Simulation summary

- a-InGaZnO4, O atom (bonded to 1 In, 1 Ga and 1 Zn; 3.51 Å from the defect) at an O vacancy (charge 0; the missing O was bonded to 3 In and 1 Zn; nearest metals In at 1.5 Å, In at 2.0 Å, In at 2.4 Å, Zn at 2.5 Å and Zn at 3.1 Å): LAK on r2SCAN geometries (remark: such values missed their lab check; a learned potential made the glass) electric quadrupole coupling constant C_Q of the O-17 nucleus -3.64 MHz